Simulation summary

[optB86b-vdW] Bi2I3P3Sb2 in Cm (remark: doubtful: it includes the strain energy of another functional's geometry): heat of formation = 0.01 eV atom⁻¹
[MACE-MPA-0 (machine-learned potential)] IrCo2CuAl2 in P-4m2 (remark: not the ground state): heat of formation = 0.05 eV atom⁻¹
[r²SCAN] LaO6RbSn2 in I-42m (remark: doubtful: it includes the strain energy of another functional's geometry): heat of formation = -2.33 eV atom⁻¹
[DFT-LDA] INOs2P2 in Pc: heat of formation = 0.20 eV atom⁻¹
[GGA-PBEsol] ReS2SnTe2 in Imm2: heat of formation = -0.25 eV atom⁻¹
[PBE+D3(BJ)] H6LaLu in R-3m (remark: doubtful: it includes the strain energy of another functional's geometry): heat of formation = -0.57 eV atom⁻¹
[SevenNet-l3i5 (machine-learned potential)] PbSSeSn in P4/mmm: heat of formation = -0.47 eV atom⁻¹
[r²SCAN] Al2NiRu in P4/mmm (remark: doubtful: it includes the strain energy of another functional's geometry): heat of formation = -0.75 eV atom⁻¹
[r²SCAN] ordered Ga0.6In0.4N in R-3m: heat of formation = -0.01 eV atom⁻¹
[rev-vdW-DF2] AsSbSeTe2 in Cm (remark: doubtful: it includes the strain energy of another functional's geometry): heat of formation = -0.10 eV atom⁻¹
[GGA-PBE] Sr2Ni4Cu2P5 in I4/mmm: heat of formation = -0.62 eV atom⁻¹
[PET-OMat-S (machine-learned potential)] Al2ScTa in Pmn21: heat of formation = -0.19 eV atom⁻¹
[PBE+D3(BJ)] MoReSTe3 in P3m1: heat of formation = -0.18 eV atom⁻¹
[PBE+U] Ba3Mn2O6Sr in Cc: heat of formation = -2.63 eV atom⁻¹
[AM05] Cs2N2TeZn3 in P6/mmm: heat of formation = -0.18 eV atom⁻¹
[PET-OMAD-S (machine-learned potential)] Ga5In2P2Sb5 in Cm: heat of formation = -0.13 eV atom⁻¹
[GGA-PBE] AlIn2N5Sc2 in R3m: heat of formation = -0.85 eV atom⁻¹
[GGA-PBE] ordered Hf0.5Ti0.5I4 in P2 (remark: doubtful: it includes the strain energy of another functional's geometry): heat of formation = -1.00 eV atom⁻¹
[GGA-PBEsol] ordered Sc0.75Al0.25N in C2/m (remark: doubtful: it includes the strain energy of another functional's geometry): heat of formation = -1.84 eV atom⁻¹
[PET-OMat-S (machine-learned potential)] Ge2N4Si in R3m: heat of formation = -0.29 eV atom⁻¹
[MACE-MPA-0+D3(BJ) (machine-learned potential)] GeO2 in C2/c: heat of formation = -1.80 eV atom⁻¹ [lab value: GeO2 (phase not stated): formation enthalpy -580 kJ/mol (298 K)]
[GGA-PBEsol] Hf2O9Pb3Sn in P4mm: heat of formation = -2.27 eV atom⁻¹
[GGA-PBEsol] CdHg3S3Te in P3m1: heat of formation = -0.24 eV atom⁻¹
[SCAN] FeGa2Te4 in P-42m (remark: doubtful: it includes the strain energy of another functional's geometry): heat of formation = -0.23 eV atom⁻¹